Relaxed structures from a DFT study of interstitial O near the interface of amorphous SiO2 on amorphous InGaZnO4

They can include metastable forms and reference structures, such as a clean host or a free molecule. Learned potentials proposed many of the starting structures, and made any amorphous part.

A periodic cell (Ga20In20O151Si35Zn20, charge -1, net moment 1 μB), relaxed in r2SCAN:
246
Lattice="11 0 0 0 11 0 0 0 26.3236" pbc="T T T"
Si 9.335 10.076 0.116
O 4.786 10.314 0.104
O 7.645 9.973 0.178
O 9.78 0.549 0.448
O 6.755 1.89 0.414
O 1.551 7.492 0.536
Zn 8.868 2.153 0.649
O 4.668 3.744 0.572
Zn 0.488 5.783 0.6
O 2.157 2.556 0.743
Ga 6.325 0.158 0.793
O 2.11 10.491 0.81
In 5.432 5.792 0.94
O 9.588 6.008 1.015
O 6.71 7.427 1.134
O 10.02 9.023 1.169
Zn 2.981 3.927 2.007
In 8.694 7.534 1.98
Ga 0.866 8.711 1.972
In 1.888 1.032 2.207
O 9.055 3.233 2.226
O 1.062 4.782 2.239
O 6.134 10.817 2.559
O 4.305 5.41 2.671
Zn 4.692 9.419 2.767
Ga 10.701 3.65 2.897
O 2.62 8.465 2.861
O 6.022 2.878 3.177
O 10.84 7.546 3.18
O 0.717 10.298 3.157
O 3.517 10.936 3.273
O 0.46 2.051 3.353
O 3.161 2.565 3.438
Zn 7.867 2.473 3.52
Zn 3.618 7 3.705
O 8.117 8.518 3.665
Ga 5.572 4.546 3.796
O 7.046 5.641 3.91
In 5.017 1.243 3.985
Zn 0.704 6.003 4.016
Zn 7.37 10.257 4.136
O 5.12 8.174 4.204
Ga 2.249 9.876 4.155
O 8.564 0.851 4.343
O 10.367 4.534 4.543
In 10.684 0.637 4.709
O 2.401 6.168 4.931
Zn 6.822 7.397 4.915
In 9.853 8.348 4.942
Ga 2.597 2.293 5.18
O 5.933 10.902 5.315
O 1.847 0.626 5.369
In 8.411 4.93 5.4
O 4.797 4.671 5.463
O 7.304 3.162 5.602
O 2.729 9.035 5.7
O 4.313 2.026 5.923
O 8.604 6.898 5.918
O 10.91 9.886 5.881
Zn 4.925 9.253 5.961
O 8.196 9.518 5.966
O 0.182 7.054 6.093
O 1.895 3.621 6.28
Ga 3.176 5.051 6.283
In 8.021 1.309 6.446
O 10.183 1.889 6.364
Zn 10.909 3.696 6.387
Ga 1.881 7.593 6.513
Ga 5.632 3.53 6.735
O 6.137 7.895 6.909
In 1.974 10.537 7.225
O 9.483 4.779 7.336
O 2.987 6.441 7.442
Ga 9.988 6.657 7.503
Ga 4.555 0.963 7.583
O 6.175 1.841 7.631
O 4.229 10.156 7.592
O 6.611 4.919 7.675
Ga 7.553 8.879 7.666
Zn 10.102 9.865 7.693
O 8.252 10.737 7.839
O 4.027 3.973 7.915
O 2.805 1.304 8.156
O 1.582 8.664 8.181
O 9.228 8.181 8.292
Zn 10.403 1.705 8.415
Ga 2.446 3.063 8.449
Zn 5.714 6.652 8.387
O 0.378 0.063 8.531
O 8.54 2.284 8.499
Ga 7.976 4.061 8.613
O 0.61 3.3 8.748
O 0.346 6.212 8.793
Ga 6.857 1.449 9.419
In 2.286 6.983 9.396
O 6.832 9.036 9.434
O 4.348 7.626 9.511
Ga 10.785 4.709 9.646
O 5.077 0.703 9.707
In 4.777 9.611 9.675
Zn 4.868 4.132 9.828
O 6.639 3.296 9.934
O 8.952 4.903 9.961
Zn 0.974 9.669 9.984
O 3.17 3.036 10.249
O 6.276 6.095 10.432
O 3.47 5.563 10.579
In 8.37 9.558 10.712
O 2.876 10.115 10.739
O 10.313 10.284 10.827
O 7.716 0.689 10.885
In 3.208 1.119 10.95
O 1.404 8.012 11.099
Ga 7.928 5.864 11.219
O 0.552 4.976 11.315
Ga 4.763 6.733 11.31
O 9.805 2.517 11.385
Zn 2.378 4.259 11.52
O 8.997 7.299 11.62
Ga 10.587 0.873 11.757
In 7.769 2.722 11.767
O 1.296 1.557 11.926
O 4.755 8.477 12.057
In 0.151 6.901 12.336
O 5.747 2.511 12.357
Zn 10.611 3.824 12.597
O 7.617 4.676 12.595
O 7.537 9.442 12.645
In 2.707 8.933 12.714
O 3.637 1.111 13.047
O 4.567 5.707 13.076
O 9.941 0.055 13.357
Zn 7.923 0.226 13.374
O 2.187 6.86 13.397
Si 5.143 1.532 13.536
O 2.449 4.155 13.453
Zn 8.517 7.952 13.476
Ga 5.772 9.204 13.493
O 5.963 0.124 13.642
O 10.249 5.489 13.633
O 10.405 8.391 13.674
O 1.377 10.162 13.759
In 1.901 1.989 13.949
O 8.227 2.084 13.927
In 5.967 4.221 13.892
Si 3.112 5.61 13.888
O 10.866 2.665 14.127
Si 10.832 9.891 14.113
O 6.724 7.825 14.409
O 4.098 9.225 14.504
O 5.135 2.523 14.79
Si 9.451 2.518 14.921
Si 9.759 5.426 15.172
O 8.681 6.629 15.434
O 9.065 3.999 15.482
O 6.34 5.353 15.505
O 3.412 5.633 15.482
Si 7.037 6.759 15.615
O 10.35 10.027 15.671
O 2.143 2.023 15.929
O 0.042 5.615 16.127
Si 4.066 9.701 16.067
O 9.681 1.534 16.18
O 5.379 10.615 16.283
O 2.748 10.52 16.498
O 7.896 10.718 16.552
Si 9.492 10.994 16.635
Si 3.605 5.115 17.006
O 6.667 7.42 17.044
Si 2.491 1.018 17.108
O 4.428 3.75 17.063
O 4.228 8.466 17.088
Si 6.511 0.184 17.263
O 6.338 1.789 17.405
O 2.111 4.934 17.639
Si 0.587 5.474 17.626
Si 4.984 2.529 17.932
Si 5.269 7.507 17.862
O 3.805 1.424 17.988
O 4.461 6.119 17.958
O 1.288 0.984 18.19
O 9.979 10.751 18.151
O 0.554 6.968 18.267
O 10.613 4.512 18.501
O 6.415 10.557 18.758
Si 10.955 0.704 19.022
O 10.09 2.044 19.305
O 5.727 8.078 19.321
O 5.358 3.083 19.419
O 2.583 8.079 19.6
Si 1.131 7.362 19.709
Si 10.364 3.552 19.777
Si 5.837 9.6 19.912
O 4.307 9.944 20.343
O 0.339 0.013 20.424
O 3.137 4.031 20.445
O 0.141 8.385 20.479
O 1.311 6.015 20.574
O 0.677 3.495 20.71
Si 4.717 3.842 20.673
O 9.132 4.09 20.707
O 5.303 5.344 20.876
Si 3.314 8.789 20.869
Si 1.783 4.576 21.109
Si 0.601 9.705 21.316
O 6.692 9.751 21.268
O 4.053 7.627 21.737
O 2.159 9.519 21.731
O 4.968 2.995 22.027
Si 5.039 6.392 22.08
Si 8.832 3.944 22.292
O 6.497 6.962 22.428
O 7.548 3.006 22.539
O 1.942 4.738 22.702
O 10.8 9.839 22.688
Si 6.729 10.341 22.797
O 6.056 0.812 22.876
O 8.916 8.028 22.852
Si 6.11 2.411 23.005
O 10.164 3.404 23.028
O 8.547 5.395 23.014
O 8.31 10.588 23.105
Si 7.87 6.869 23.233
O 4.401 5.558 23.342
Si 9.429 9.474 23.415
Si 2.941 5.084 23.913
O 6.073 9.343 23.862
O 5.788 2.869 24.526
Si 10.595 3.433 24.598
O 2.393 6.382 24.728
O 0.776 2.353 24.821
O 2.988 3.724 24.804
O 7.603 6.912 24.837
O 9.715 9.434 24.994
O 2.868 9.108 25.115
O 3.049 0.958 25.154
O 10.935 4.931 25.172
O 9.172 3.164 25.367
Si 2.278 2.392 25.454
In 8.729 5.266 25.663
Si 2.767 7.597 25.746
In 6.212 8.453 25.678
Si 3.188 10.504 25.933
Si 5.97 3.2 26.102
O 4.318 7.287 26.23
O 6.9 4.54 26.307

A periodic cell (Ga20In20O151Si35Zn20), relaxed in r2SCAN:
246
Lattice="11 0 0 0 11 0 0 0 26.3236" pbc="T T T"
Si 9.352 10.104 0.102
O 4.786 10.317 0.105
O 7.659 9.995 0.172
O 9.793 0.576 0.444
O 6.754 1.919 0.422
O 1.593 7.501 0.547
O 4.678 3.783 0.598
Zn 0.502 5.806 0.606
Zn 8.874 2.171 0.653
Ga 6.325 0.181 0.753
O 2.206 2.535 0.76
O 2.128 10.451 0.827
In 5.467 5.824 0.96
O 9.602 6.044 1.035
O 6.735 7.476 1.18
O 10.04 9.064 1.172
Ga 0.956 8.774 1.921
Zn 3.056 3.917 2.002
In 8.721 7.594 1.98
In 1.945 1.039 2.219
O 9.1 3.257 2.219
O 1.116 4.781 2.232
O 6.124 10.821 2.518
O 4.37 5.442 2.712
Zn 4.666 9.43 2.731
Ga 10.734 3.664 2.907
O 2.702 8.499 2.872
O 10.948 7.551 3.133
O 0.784 10.332 3.131
O 6.065 2.905 3.191
O 3.549 10.965 3.333
O 0.538 2.09 3.385
Zn 7.92 2.526 3.527
O 3.233 2.587 3.473
Zn 3.694 7.034 3.734
Ga 5.618 4.564 3.835
O 8.204 8.554 3.766
Zn 0.819 5.979 3.918
Zn 7.442 10.309 3.944
In 5.08 1.255 4.006
O 7.084 5.676 4.021
O 8.631 0.843 4.229
O 5.176 8.235 4.229
Ga 2.27 9.891 4.195
O 10.377 4.604 4.526
In 10.716 0.631 4.661
O 2.455 6.194 4.947
Zn 6.848 7.444 4.946
In 9.979 8.24 4.892
Ga 2.649 2.281 5.201
O 6.125 10.905 5.272
O 1.878 0.623 5.423
O 4.837 4.64 5.502
In 8.404 4.968 5.524
O 7.353 3.125 5.587
O 2.797 9.031 5.722
O 10.986 9.815 5.72
O 4.355 1.971 5.976
O 8.645 7.003 6.036
Zn 5.011 9.332 5.964
O 0.212 7.017 6.157
O 10.228 1.917 6.285
O 1.957 3.615 6.309
Zn 10.963 3.737 6.287
Ga 3.228 5.051 6.307
In 8 1.237 6.368
Ga 1.923 7.57 6.481
O 8.462 10.252 6.729
Ga 5.676 3.466 6.756
O 6.245 8.004 6.932
O 9.546 4.739 7.344
In 2.115 10.54 7.258
O 2.917 6.389 7.49
Zn 10.229 9.868 7.544
O 6.749 4.818 7.643
Ga 9.989 6.681 7.567
O 4.285 10.191 7.616
Ga 4.597 1.002 7.727
O 6.261 1.74 7.661
Ga 7.593 8.966 7.723
O 4.127 3.935 7.963
O 1.575 8.682 8.152
O 2.842 1.335 8.307
Zn 10.547 1.735 8.271
O 8.632 2.004 8.445
O 9.299 8.315 8.358
O 0.436 0.059 8.457
Ga 2.497 3.137 8.485
Zn 5.967 6.588 8.493
Ga 8.038 3.822 8.591
O 0.662 3.322 8.779
O 0.238 6.266 8.916
O 7.045 10.04 9.213
In 2.217 7.082 9.39
Ga 6.975 1.119 9.523
O 4.481 7.607 9.475
Ga 10.751 4.684 9.685
O 7.355 7.339 9.741
In 4.846 9.596 9.727
O 5.07 0.71 9.823
O 6.779 3.043 9.875
Zn 5.027 3.889 9.913
O 8.901 4.753 9.96
Zn 0.949 9.721 9.984
O 3.226 3.126 10.311
O 5.892 5.539 10.537
In 8.504 8.992 10.562
O 10.194 10.241 10.643
O 3.098 5.825 10.729
O 2.871 10.092 10.682
In 3.133 1.125 10.857
Ga 7.798 5.939 10.987
O 7.937 0.862 11.139
O 1.304 8.119 11.139
O 0.51 4.928 11.347
Ga 4.631 6.676 11.301
O 9.888 2.598 11.408
Ga 10.401 0.82 11.599
Zn 2.389 4.285 11.583
O 9.095 7.163 11.695
O 1.198 1.358 11.815
In 7.825 2.914 11.777
O 4.733 8.459 12.002
O 5.718 2.59 12.294
In 0.18 6.857 12.378
O 7.559 4.846 12.542
O 7.501 9.34 12.452
Zn 10.793 3.776 12.702
In 2.674 8.953 12.694
Zn 7.88 0.211 13.045
O 3.615 1.125 12.953
O 4.455 5.736 13.093
O 9.879 0.003 13.249
Si 5.126 1.543 13.434
Ga 5.752 9.202 13.428
O 5.946 0.12 13.487
O 2.293 4.248 13.482
O 2.124 6.961 13.467
Zn 8.503 7.92 13.469
O 10.316 5.425 13.674
O 10.398 8.39 13.675
In 5.901 4.299 13.814
O 1.32 10.244 13.799
In 1.729 1.493 13.897
O 8.188 2.061 13.856
Si 3.006 5.654 13.925
O 10.831 2.539 14.141
Si 10.75 9.899 14.096
O 6.733 7.913 14.431
O 4.064 9.26 14.446
O 5.185 2.526 14.7
Si 9.374 2.473 14.894
Si 9.739 5.389 15.178
O 9.016 3.968 15.431
O 6.282 5.4 15.444
O 8.658 6.61 15.361
O 3.348 5.685 15.508
Si 7.021 6.78 15.595
O 10.27 10.06 15.638
O 2.192 1.909 15.797
Si 4.052 9.682 16.034
O 9.567 1.526 16.184
O 10.976 5.579 16.181
O 5.334 10.644 16.225
O 2.72 10.45 16.522
O 7.834 10.674 16.601
Si 9.415 10.986 16.648
O 4.392 3.748 17.008
Si 3.57 5.122 17.01
O 4.27 8.43 17.015
Si 2.469 0.981 17.062
O 6.691 7.379 17.059
Si 6.443 0.188 17.253
O 6.29 1.797 17.373
O 2.087 4.916 17.66
Si 0.556 5.441 17.666
Si 4.937 2.538 17.904
Si 5.277 7.485 17.854
O 3.759 1.429 17.952
O 4.451 6.106 17.963
O 1.226 1.024 18.093
O 9.957 10.737 18.143
O 0.513 6.935 18.3
O 10.602 4.464 18.538
O 6.299 10.581 18.751
Si 10.95 0.689 18.997
O 10.076 2.005 19.349
O 5.704 8.085 19.308
O 5.304 3.092 19.39
O 2.546 8.031 19.628
Si 1.085 7.333 19.742
Si 10.359 3.513 19.819
Si 5.779 9.604 19.913
O 4.249 9.915 20.36
O 0.424 10.979 20.359
O 3.129 4.071 20.471
O 0.098 8.37 20.496
O 1.242 5.992 20.622
O 0.68 3.455 20.743
Si 4.708 3.849 20.668
O 9.13 4.068 20.742
O 5.331 5.335 20.877
Si 3.281 8.743 20.893
Si 1.761 4.564 21.142
Si 0.59 9.694 21.306
O 6.646 9.774 21.264
O 4.049 7.594 21.749
O 2.127 9.454 21.773
O 4.973 2.991 22.014
Si 5.049 6.372 22.085
Si 8.832 3.941 22.326
O 6.499 6.958 22.45
O 7.547 3.006 22.581
O 10.756 9.902 22.649
O 1.931 4.72 22.736
Si 6.692 10.346 22.799
O 6.029 0.82 22.91
O 8.918 8.036 22.862
Si 6.098 2.419 23.018
O 8.552 5.397 23.048
O 10.171 3.409 23.056
O 8.271 10.588 23.117
Si 7.876 6.874 23.246
O 4.411 5.527 23.343
Si 9.414 9.495 23.405
Si 2.957 5.057 23.924
O 6.04 9.343 23.864
O 5.766 2.893 24.538
Si 10.6 3.447 24.622
O 3.005 3.698 24.817
O 2.426 6.351 24.761
O 0.77 2.359 24.866
O 7.614 6.932 24.857
O 9.732 9.462 24.983
O 2.882 9.093 25.105
O 3.029 0.934 25.157
O 10.945 4.944 25.198
O 9.171 3.192 25.385
Si 2.283 2.377 25.464
In 8.746 5.29 25.68
Si 2.802 7.586 25.745
In 6.234 8.464 25.677
Si 3.191 10.485 25.925
Si 5.97 3.231 26.107
O 4.355 7.302 26.241
O 6.908 4.566 26.319

A periodic cell (Ga20In20O151Si35Zn20, charge +2), relaxed in HSE06:
246
Lattice="11 0 0 0 11 0 0 0 26.3236" pbc="T T T"
Si 9.339 10.085 0.073
O 7.646 9.919 0.221
O 4.701 10.235 0.154
O 9.774 0.543 0.447
O 6.701 1.843 0.385
Zn 8.821 2.128 0.519
Zn 0.442 5.735 0.528
O 1.568 7.416 0.514
O 4.648 3.708 0.565
Ga 6.274 0.107 0.725
O 2.126 2.454 0.712
O 2.049 10.377 0.839
In 5.388 5.74 0.881
O 9.533 6.001 0.904
O 6.604 7.429 1.121
O 10.071 9.033 1.107
In 8.633 7.61 1.65
Ga 0.945 8.708 1.84
Zn 2.984 3.815 1.944
O 9.041 3.19 2.117
In 1.838 0.987 2.195
O 1.026 4.664 2.171
O 6.033 10.764 2.501
Zn 4.543 9.39 2.579
O 4.308 5.375 2.664
Ga 10.655 3.553 2.842
O 2.717 8.439 2.798
O 0.023 7.434 3.046
O 5.967 2.754 3.202
O 0.687 10.177 3.184
O 3.464 10.921 3.323
O 0.406 1.965 3.376
O 3.079 2.505 3.437
Zn 7.84 2.468 3.376
O 8.203 8.555 3.443
Zn 3.635 6.962 3.714
Ga 5.492 4.417 3.776
O 7 5.496 3.827
Zn 0.813 5.83 3.823
Zn 7.44 10.29 3.8
In 5.02 1.121 4.026
Ga 2.24 9.796 4.128
O 8.535 0.847 4.216
O 5.095 8.251 4.213
Zn 6.777 7.373 4.255
O 10.28 4.506 4.465
In 9.96 8.128 4.643
In 10.593 0.504 4.67
O 2.401 6.081 4.931
Ga 2.483 2.126 5.146
O 6.261 10.856 5.325
O 1.654 0.476 5.421
In 8.338 4.985 5.368
O 4.739 4.502 5.452
O 7.271 3.184 5.612
O 8.323 7.135 5.658
O 2.571 8.955 5.684
O 10.111 9.77 5.8
O 4.168 1.739 5.864
Zn 5.142 9.256 6.015
O 0.117 6.941 6.067
Zn 10.806 3.542 6.205
In 7.887 1.254 6.306
O 10.046 1.756 6.316
O 1.812 3.489 6.27
Ga 3.139 4.896 6.31
Ga 1.89 7.412 6.41
Ga 5.673 3.545 6.767
O 6.104 7.91 7.119
O 9.431 4.727 7.184
Ga 7.858 8.172 7.17
In 2.047 10.419 7.257
O 2.998 6.344 7.431
O 8.075 10.152 7.525
Ga 4.473 0.96 7.605
O 6.09 1.829 7.596
Ga 10.293 6.334 7.624
O 4.208 10.123 7.56
O 6.613 4.916 7.697
Zn 10.446 9.306 7.688
O 3.962 3.828 7.872
O 1.416 8.485 8.054
O 2.732 1.208 8.201
O 9.309 7.787 8.205
Zn 10.339 1.494 8.315
O 8.444 2.131 8.417
O 0.322 10.834 8.432
Ga 2.335 2.96 8.451
Zn 5.684 6.625 8.503
O 7.068 10.394 8.495
Ga 7.961 3.973 8.607
O 0.504 3.057 8.824
O 0.541 5.827 8.843
Ga 6.778 1.469 9.441
In 2.295 6.937 9.391
O 4.308 7.697 9.544
O 7.062 9.358 9.454
O 5.013 0.697 9.735
In 4.647 9.656 9.729
Zn 4.793 4.043 9.809
Ga 10.787 4.426 9.843
O 6.611 3.312 9.913
O 8.973 4.904 9.869
Zn 0.954 9.757 10.135
O 3.089 3.036 10.236
O 6.358 6.326 10.432
O 3.58 5.556 10.562
O 2.819 10.185 10.795
O 7.684 0.796 10.903
O 10.358 10.551 10.87
O 1.384 8.014 11.038
In 3.173 1.179 11.073
In 8.459 9.83 11.063
Ga 7.985 5.898 11.18
O 9.815 2.67 11.437
O 0.57 4.989 11.409
Ga 4.806 6.767 11.369
Zn 2.418 4.316 11.55
O 9.014 7.349 11.644
Ga 10.626 1.062 11.934
In 7.762 2.704 11.855
O 1.328 1.714 12.055
O 4.779 8.562 12.051
O 5.729 2.542 12.352
In 0.157 6.961 12.357
O 7.601 4.701 12.529
Zn 10.593 3.936 12.746
In 2.732 8.96 12.796
O 7.605 9.531 12.883
O 3.639 1.168 13.117
O 4.598 5.78 13.088
O 9.921 0.114 13.418
O 2.222 6.912 13.376
O 2.504 4.23 13.479
Si 5.153 1.589 13.563
Zn 8.526 7.904 13.559
Ga 5.772 9.243 13.558
O 5.958 0.18 13.697
O 10.22 5.606 13.684
O 10.41 8.459 13.662
O 1.369 10.193 13.726
Zn 7.915 0.248 13.93
In 5.998 4.283 13.906
Si 3.152 5.683 13.92
O 8.253 2.171 14.022
In 1.965 2.145 14.064
Si 10.841 9.941 14.141
O 10.878 2.717 14.189
O 6.658 7.784 14.39
O 4.096 9.249 14.529
O 5.161 2.605 14.786
Si 9.481 2.61 15.02
Si 9.767 5.535 15.239
O 8.664 6.726 15.45
O 6.4 5.347 15.534
O 3.45 5.696 15.499
O 9.113 4.095 15.555
Si 7.01 6.789 15.64
O 10.37 10.079 15.696
O 2.116 2.074 16.023
Si 4.059 9.722 16.105
O 9.716 1.592 16.24
O 0.058 5.756 16.151
O 5.401 10.595 16.298
O 7.902 10.816 16.44
O 2.756 10.572 16.491
Si 9.513 0.046 16.666
Si 3.604 5.143 17.027
O 6.63 7.472 17.04
O 4.402 3.763 17.065
O 4.191 8.483 17.113
Si 2.479 1.036 17.171
Si 6.52 0.205 17.265
O 6.314 1.8 17.404
O 2.103 4.98 17.621
Si 0.593 5.547 17.652
Si 4.972 2.555 17.948
Si 5.246 7.534 17.885
O 3.8 1.443 18.029
O 4.468 6.134 17.972
O 1.271 0.934 18.23
O 9.925 10.779 18.186
O 0.579 7.02 18.317
O 10.595 4.566 18.47
O 6.491 10.545 18.74
Si 10.921 0.727 19.059
O 10.073 2.087 19.269
O 5.731 8.098 19.327
O 5.372 3.128 19.412
O 2.612 8.114 19.639
Si 10.338 3.597 19.737
Si 1.165 7.396 19.758
Si 5.871 9.617 19.907
O 4.349 9.981 20.34
O 3.124 4.026 20.412
O 0.271 0.054 20.471
O 0.177 8.418 20.521
O 1.346 6.042 20.607
O 0.653 3.528 20.657
Si 4.702 3.872 20.658
O 9.108 4.135 20.669
O 5.254 5.383 20.873
Si 3.34 8.849 20.889
Si 1.776 4.572 21.081
O 6.722 9.749 21.263
Si 0.619 9.75 21.338
O 2.188 9.617 21.724
O 4.058 7.687 21.783
O 4.951 3.021 22.009
Si 5 6.412 22.087
Si 8.819 3.958 22.246
O 7.528 3.043 22.511
O 6.465 6.951 22.471
O 1.925 4.654 22.682
O 10.826 9.835 22.722
O 6.067 0.832 22.826
O 8.895 8.036 22.835
Si 6.744 10.369 22.772
Si 6.1 2.426 22.96
O 10.154 3.392 22.957
O 8.548 5.394 23.029
O 8.322 10.605 23.087
Si 7.864 6.872 23.218
O 4.356 5.55 23.333
Si 9.427 9.478 23.382
Si 2.917 5.006 23.882
O 6.074 9.417 23.877
O 5.766 2.848 24.496
Si 10.57 3.382 24.52
O 2.343 6.283 24.721
O 0.731 2.292 24.785
O 2.961 3.645 24.788
O 7.604 6.912 24.834
O 9.678 9.428 24.969
O 10.898 4.859 25.14
O 2.817 9.037 25.098
O 2.972 0.859 25.158
O 9.124 3.119 25.255
Si 2.228 2.317 25.412
In 8.699 5.197 25.555
In 6.167 8.396 25.594
Si 2.747 7.511 25.688
Si 3.116 10.419 25.925
Si 5.939 3.166 26.062
O 4.307 7.221 26.149
O 6.873 4.502 26.286

A periodic cell (Ga20In20O151Si35Zn20, charge +1, net moment 1 μB), relaxed in HSE06:
246
Lattice="11 0 0 0 11 0 0 0 26.3236" pbc="T T T"
Si 9.331 10.052 0.086
O 4.746 10.287 0.076
O 7.638 9.945 0.191
O 9.793 0.517 0.405
O 6.736 1.873 0.403
Zn 8.876 2.115 0.479
O 1.558 7.458 0.529
O 4.663 3.728 0.565
Zn 0.437 5.773 0.577
Ga 6.286 0.135 0.719
O 2.15 2.48 0.719
O 2.114 10.42 0.834
In 5.401 5.775 0.91
O 9.529 6.033 0.968
O 6.626 7.455 1.117
O 10.017 9.023 1.166
In 8.607 7.589 1.822
Ga 0.924 8.69 1.905
Zn 3.01 3.84 1.956
O 9.109 3.184 2.08
In 1.902 0.985 2.197
O 1.059 4.693 2.188
O 6.066 10.784 2.494
O 4.311 5.377 2.667
Zn 4.623 9.37 2.671
Ga 10.717 3.54 2.838
O 2.737 8.435 2.823
O 10.988 7.454 3.094
O 6.007 2.792 3.184
O 0.734 10.195 3.171
Zn 7.863 2.419 3.259
O 3.523 10.91 3.346
O 0.456 1.95 3.361
O 3.132 2.493 3.427
O 8.171 8.553 3.602
Zn 3.681 6.967 3.73
Ga 5.541 4.46 3.78
O 6.995 5.58 3.826
Zn 7.448 10.307 3.836
Zn 0.798 5.856 3.874
In 5.038 1.174 4.026
Ga 2.271 9.805 4.137
O 8.569 0.874 4.213
O 5.148 8.226 4.253
O 10.345 4.457 4.464
In 10.639 0.525 4.686
Zn 6.845 7.375 4.728
In 9.935 8.136 4.75
O 2.417 6.12 4.942
Ga 2.521 2.152 5.147
In 8.41 4.921 5.256
O 6.257 10.914 5.309
O 1.716 0.498 5.424
O 4.73 4.543 5.434
O 7.224 3.236 5.61
O 2.663 8.986 5.693
O 8.547 6.916 5.752
O 10.313 9.799 5.827
O 4.216 1.819 5.893
Zn 5.122 9.335 5.963
O 0.192 6.961 6.06
O 1.809 3.533 6.178
In 7.915 1.379 6.288
O 10.078 1.77 6.333
Zn 10.836 3.564 6.301
Ga 3.117 4.898 6.282
Ga 1.945 7.447 6.412
Ga 5.616 3.541 6.754
O 6.192 7.905 6.938
O 9.398 4.705 7.206
In 2.107 10.451 7.267
O 3.167 6.399 7.403
Ga 10.068 6.442 7.453
O 7.982 10.425 7.486
O 6.105 1.848 7.605
O 4.276 10.137 7.568
Ga 4.502 0.969 7.655
O 6.451 4.931 7.742
Zn 10.556 9.309 7.72
O 3.91 3.887 7.877
O 1.474 8.51 8.017
Ga 7.523 8.467 8.017
Zn 5.197 6.597 8.059
O 2.763 1.25 8.21
O 9.252 7.929 8.223
Zn 10.336 1.514 8.349
O 8.438 2.25 8.389
O 8.847 10.644 8.451
O 0.437 10.875 8.503
Ga 2.385 2.989 8.552
Ga 7.91 4.061 8.584
O 0.435 5.993 8.699
O 0.538 3.15 8.785
Ga 6.773 1.551 9.42
In 2.224 6.995 9.395
O 4.287 7.684 9.489
O 6.901 9.054 9.635
O 5.042 0.697 9.695
Ga 10.765 4.591 9.691
In 4.805 9.616 9.796
Zn 4.885 4.226 9.864
O 8.935 4.938 9.868
O 6.632 3.334 9.951
Zn 0.977 9.837 10.205
O 3.18 3.054 10.291
O 6.218 6.038 10.525
O 3.429 5.62 10.566
O 7.645 0.761 10.823
O 2.886 10.171 10.82
In 8.364 9.776 10.936
O 10.308 10.477 10.928
In 3.227 1.171 11.082
O 1.345 8.05 11.054
Ga 7.903 5.83 11.218
O 0.515 4.998 11.326
Ga 4.751 6.754 11.335
O 9.772 2.572 11.459
Zn 2.355 4.31 11.538
O 8.967 7.262 11.669
In 7.741 2.647 11.862
Ga 10.606 0.996 11.959
O 1.324 1.645 12.024
O 4.771 8.529 12.045
In 0.117 6.945 12.34
O 5.713 2.497 12.354
O 7.645 4.626 12.6
Zn 10.533 3.909 12.663
In 2.723 8.94 12.789
O 7.591 9.527 12.835
O 3.628 1.153 13.146
O 4.557 5.739 13.082
O 2.197 6.897 13.371
O 9.937 0.089 13.484
O 2.448 4.213 13.47
Zn 8.505 7.905 13.521
Ga 5.778 9.224 13.54
Si 5.147 1.568 13.584
O 5.952 0.158 13.706
O 10.259 5.553 13.681
O 10.39 8.421 13.681
O 1.367 10.143 13.76
Zn 7.924 0.201 13.891
In 5.983 4.275 13.897
Si 3.117 5.658 13.911
In 1.931 2.128 14.04
O 8.239 2.117 14.038
O 10.863 2.702 14.144
Si 10.839 9.893 14.173
O 6.676 7.789 14.401
O 4.107 9.231 14.524
O 5.17 2.595 14.796
Si 9.485 2.569 15
Si 9.776 5.491 15.223
O 8.667 6.674 15.439
O 6.365 5.349 15.53
O 3.417 5.672 15.495
O 9.123 4.052 15.552
Si 7.021 6.77 15.636
O 10.376 10.018 15.736
O 2.105 2.047 16.007
Si 4.072 9.712 16.094
O 9.753 1.556 16.224
O 0.056 5.729 16.155
O 5.403 10.6 16.299
O 2.764 10.551 16.491
O 7.909 10.806 16.459
Si 9.522 0.02 16.671
Si 3.601 5.141 17.023
O 6.656 7.452 17.046
O 4.398 3.76 17.074
O 4.217 8.477 17.106
Si 2.479 1.019 17.157
Si 6.525 0.205 17.264
O 6.316 1.799 17.411
O 2.107 4.981 17.641
Si 0.593 5.54 17.653
Si 4.967 2.547 17.948
Si 5.267 7.526 17.879
O 3.796 1.436 18.018
O 4.473 6.133 17.962
O 1.28 0.91 18.232
O 9.924 10.772 18.201
O 0.573 7.017 18.314
O 10.601 4.563 18.483
O 6.492 10.547 18.74
Si 10.93 0.714 19.062
O 10.096 2.081 19.277
O 5.742 8.097 19.325
O 5.361 3.111 19.419
O 2.608 8.13 19.624
Si 10.349 3.592 19.746
Si 1.17 7.397 19.749
Si 5.881 9.616 19.907
O 4.359 9.979 20.342
O 0.274 0.045 20.48
O 3.126 3.998 20.455
O 0.182 8.409 20.528
O 1.374 6.044 20.594
O 0.657 3.538 20.677
Si 4.709 3.856 20.674
O 9.11 4.12 20.67
O 5.252 5.372 20.871
Si 3.342 8.85 20.88
Si 1.782 4.579 21.101
Si 0.622 9.741 21.348
O 6.738 9.768 21.258
O 2.194 9.612 21.723
O 4.056 7.68 21.762
O 4.986 3.014 22.024
Si 5.005 6.413 22.078
Si 8.831 3.963 22.252
O 6.471 6.955 22.442
O 7.562 3.018 22.522
O 1.918 4.698 22.701
O 10.836 9.819 22.736
O 8.901 8.027 22.829
Si 6.761 10.36 22.78
O 6.088 0.826 22.864
Si 6.13 2.422 22.984
O 10.18 3.434 22.966
O 8.54 5.399 23.003
O 8.339 10.59 23.11
Si 7.86 6.869 23.209
O 4.362 5.566 23.332
Si 9.439 9.456 23.403
Si 2.922 5.044 23.898
O 6.088 9.379 23.851
O 5.804 2.87 24.513
Si 10.579 3.444 24.534
O 2.359 6.32 24.739
O 0.736 2.352 24.808
O 2.974 3.679 24.793
O 7.593 6.907 24.82
O 9.688 9.372 24.99
O 2.976 0.899 25.132
O 2.828 9.066 25.098
O 10.893 4.92 25.163
O 9.13 3.172 25.255
Si 2.241 2.352 25.422
In 8.705 5.25 25.611
In 6.186 8.424 25.61
Si 2.752 7.551 25.714
Si 3.148 10.459 25.906
Si 5.965 3.194 26.082
O 4.307 7.256 26.183
O 6.888 4.533 26.32
